| Compound | Space group | Case | Method | Remark | Result |
|---|---|---|---|---|---|
| tetragonal Mg2NbPd3(101) slab | P4/mmm | 8.5 Å thick | r2SCAN | - | DOS within ~0.2 eV of E_F 0.578 states/eV per atom |
| orthorhombic NbV2W3Mo6(010) slab | Cmmm | 4.7 Å thick | PBEsol | - | DOS within ~0.2 eV of E_F 1.632 states/eV per atom |
| WCr8 | I4/mmm | - | WC | - | DOS within ~0.2 eV of E_F 0.650 states/eV per atom |
| cubic IrRhZnSn(110) slab | F-43m | 4.4 Å thick | r2SCAN | doubtful | DOS within ~0.2 eV of E_F 0.607 states/eV per atom |
| monoclinic Eu5Pd2(001) slab | C2/c | 7.6 Å thick | PBEsol | - | DOS within ~0.2 eV of E_F 2.570 states/eV per atom; spin polarization around the Fermi energy 74.82 %; maximum site-projected spin moment 6.923 Bohr magnetons |
| cubic HfIrCoIn(110) slab | F-43m | 9.0 Å thick | HSE06 | - | DOS within ~0.2 eV of E_F 0.263 states/eV per atom; spin polarization around the Fermi energy 41.43 %; maximum site-projected spin moment 1.704 Bohr magnetons |
| Y2C electride | R-3m | (10-11) surface, 6.1 Å film | r2SCAN | - | DOS within ~0.2 eV of E_F 1.226 states/eV per atom |
| orthorhombic Rh2B(001) slab | Pnnm | 9.4 Å thick | rev-vdW-DF2 | - | DOS within ~0.2 eV of E_F 1.098 states/eV per atom |
| tetragonal ScB4(100) slab | P4/mbm | 13.8 Å thick | v2-sregTM | - | DOS within ~0.2 eV of E_F 0.189 states/eV per atom |
| Mn2CoZn | - | (110)-oriented slab, around 8 angstroms thick, outermost zinc swapped out for germanium | PBEsol | doubtful | DOS within ~0.2 eV of E_F 0.906 states/eV per atom; spin polarization around the Fermi energy 27.18 %; maximum site-projected spin moment 3.238 Bohr magnetons |
| rhombohedral BaPdCuGa(11-20) slab | R3m | 4.4 Å thick | WC | - | DOS within ~0.2 eV of E_F 0.304 states/eV per atom |
| tetragonal CaAuBi2 | P4/nmm | - | r²SCAN-L | - | DOS within ~0.2 eV of E_F 0.528 states/eV per atom |
| Sc4ZrAg | P4/mmm | (110) surface, 9.0 Å film | r2SCAN | - | DOS within ~0.2 eV of E_F 1.583 states/eV per atom |
| cubic ZrNbMn2(110) slab | Fm-3m | 8.7 Å thick | HSE06 | - | DOS within ~0.2 eV of E_F 0.551 states/eV per atom; spin polarization around the Fermi energy -26.67 %; maximum site-projected spin moment 3.921 Bohr magnetons |
| YPt2Cu2 | I4/mmm | (100) surface, 3.7 Å film | HSE06 | doubtful | DOS within ~0.2 eV of E_F 0.444 states/eV per atom |
| WHg2TlF6 | Immm | - | PBEsol | - | DOS within ~0.2 eV of E_F 1.542 states/eV per atom |